two-dimensional CuInP2S6 monolayer of the CuInP2S6 type, at +4% biaxial strain, relaxed from a polar start, dipole pointing up / r2SCAN+rVV10 (remark: this method missed its lab check) / height of the mobile cation above the layer's middle 1.348 Å